Calculated properties

PBEsol+DMFT gives Nb$_2$Ag (C2/m) a largest local d moment surviving at long times in the paramagnet of 0.119 μB, a largest instantaneous d-electron local moment of 1.748 μB and an effective mass enhancement of 1.105.